Calculated properties

Calculations on VRuO4 (Cmmm) (biaxially strained by +2% in the (001) plane) with PBE yield a calculated electronic band gap of 0.00 eV.
With PBEsol, we obtain for CSiO4 (I41md) (remark: without LO-TO splitting) a highest Γ-point phonon frequency of 2430 cm^-1.
With rVV10, we obtain for SnTiS2Se2 (P3m1) (biaxially strained by +0.5% in the (0001) plane) an energy relative to the unstrained structure of 0.481 meV per atom and a mean in-plane stress (negative in compression) of 0.655 GPa.
With PBEsol, we obtain for a sheet of CrOCl (+0.8% biaxial strain in its plane) an E_vac − E_CBM of 5.01 eV.